Zr<sub>6</sub>FeAl<sub>2</sub> (P-62m, #189) was studied in r2SCAN meta-GGA, where its compression modulus equals 101 GPa.
Within r2SCAN+D4, CdWCl<sub>6</sub> (P-6m2, #187) (non-spin-polarized) is found to have a formation enthalpy of -1.00 eV per atom.
Cs<sub>2</sub>Si<sub>2</sub>O<sub>3</sub>S<sub>2</sub> (Cmc2<sub>1</sub>, #36) was studied in HSE06 hybrid DFT, where its calculated bandgap energy equals 5.04 eV.
In3GaP4 (I-42m) was studied in r2SCAN meta-GGA, where its ρ equals 4.60 g/cm³, its signed distance to the hull of all other phases (positive above) equals 11 meV per atom and its E<sub>coh</sub> equals 3.35 eV per atom.
H<sub>2</sub>SiB<sub>2</sub>O<sub>4</sub> (I-42d, #122) was studied in DFT (PBE), where its cell volume per atom equals 28.6 Å^3/atom.
Ca<sub>2</sub>FeC (Immm, #71) was studied in r2SCAN+rVV10, where its ρ equals 2.54 g/cm³, its signed distance to the hull of all other phases (positive above) equals 196 meV per atom and its E<sub>coh</sub> equals 4.19 eV per atom.
K2PdI2Br4 (C2/m) was studied in r2SCAN+rVV10, where its formation enthalpy equals -1.02 eV per atom.
Mn<sub>2</sub>CoPt<sub>4</sub> (P2/m, #10) was studied in r2SCAN meta-GGA, where its ρ equals 15.58 g/cm³, its signed distance to the hull of all other phases (positive above) equals 35 meV per atom, its E<sub>coh</sub> equals 5.33 eV per atom and its DOS at the Fermi level equals 0.42 per eV per atom.
Within r2SCAN meta-GGA, HfTa<sub>3</sub>VC<sub>5</sub> (Cm, #8) (non-spin-polarized) is found to have a ρ of 12.57 g/cm³, an E<sub>coh</sub> of 8.01 eV per atom and a DOS at the Fermi level of 0.363 per eV per atom.
SrIrSi<sub>3</sub> (I4mm, #107) was studied in r2SCAN meta-GGA, where its cell volume per atom equals 18.2 Å^3/atom.
Ta<sub>2</sub>Si<sub>3</sub>Te (Cmcm, #63) was studied in r2SCAN+rVV10, where its magnetic moment equals 0.00 μ_B/atom.
Within r2SCAN meta-GGA, Li<sub>3</sub>Ni<sub>4</sub>O<sub>7</sub> (R3, #146) is found to have a largest atomic magnetic moment of 1.49 μ_B, a spontaneous magnetization of 0.10 T and a FM stabilisation energy against the most favourable competing order of -50 meV per magnetic atom.
Within r2SCAN+U, BaMnF<sub>6</sub> (R-3m, #166) is found to have a cell volume per atom of 13.8 Å^3/atom.
When K2HfCl6 (Fm-3m) is measured, the formation enthalpy is -1957 kJ/mol (298 K). Within r2SCAN+rVV10, K<sub>2</sub>HfCl<sub>6</sub> (I4/m, #87) is found to have a formation enthalpy of -2.32 eV per atom.
ScAgSn (Pnma, #62) (non-spin-polarized) was studied in r2SCAN meta-GGA, where its compression modulus equals 84 GPa.
Within r2SCAN+U, Ti<sub>2</sub>SiO<sub>6</sub> (Fdd2, #43) is found to have a cell volume per atom of 11.3 Å^3/atom.
Ni<sub>4</sub>Mn<sub>5</sub>F<sub>18</sub> (P321, #150) was studied in r2SCAN+U, where its ΔE = E(FM) − E(lowest order, noncollinear included) equals 29 meV per magnetic atom.
RhTe<sub>6</sub>Br<sub>3</sub> (R-3c, #167) was studied in DFT (PBE), where its formation enthalpy equals -0.33 eV per atom.
K<sub>2</sub>Lu<sub>5</sub>Au<sub>3</sub>O<sub>10</sub> (R3m, #160) was studied in r2SCAN+rVV10, where its formation enthalpy equals -2.69 eV per atom.
Within r2SCANh, MgZnS2 (Pna21) is found to have a calculated bandgap energy of 4.11 eV.
Within r2SCAN+D4, Hg<sub>4</sub>AlBr<sub>4</sub> (P-1, #2) is found to have a magnetic moment of 0.00 μ_B/atom.
WSeS (R3m, #160) was studied in r2SCAN+D4, where its magnetic moment equals 0.00 μ_B/atom.
Ag<sub>2</sub>BiTeI<sub>3</sub> (Pm, #6) was studied in r2SCAN+D4, where its ρ equals 5.98 g/cm³.
Within r2SCAN meta-GGA, Rh<sub>2</sub>Pt<sub>7</sub>B (P-6m2, #187) is found to have a magnetic moment of 0.05 μ_B/atom.
Cr<sub>3</sub>F<sub>7</sub> (Cmcm, #63) was studied in r2SCAN+U, where its formation enthalpy equals -2.81 eV per atom.
Within r2SCAN meta-GGA, Li<sub>2</sub>LuYO<sub>4</sub> (I-4m2, #119) is found to have a formation enthalpy of -3.16 eV per atom.
Within DFT (PBE), Ba2PdO2I2 (I4/mmm) is found to have a formation enthalpy of -1.66 eV per atom.
BSF (Cm, #8) was studied in rev-vdW-DF2, where its ρ equals 1.93 g/cm³.
NiCo3Fe2O8 (C2/m) was studied in r2SCAN meta-GGA, where its ρ equals 5.79 g/cm³, its signed distance to the hull of all other phases (positive above) equals 45 meV per atom and its E<sub>coh</sub> equals 5.06 eV per atom.
Within r2SCAN meta-GGA, CoRuP (P-62m, #189) is found to have a formation enthalpy of -0.45 eV per atom.
Within r2SCAN+U, Cr<sub>4</sub>B<sub>6</sub>O<sub>15</sub> (R3, #146) is found to have a ρ of 3.21 g/cm³ and a signed distance to the hull of all other phases (positive above) of 28 meV per atom.
T-La<sub>2</sub>CuO<sub>4</sub> (I4/mmm, #139) was studied in r2SCAN+rVV10, where its formation enthalpy equals -2.91 eV per atom.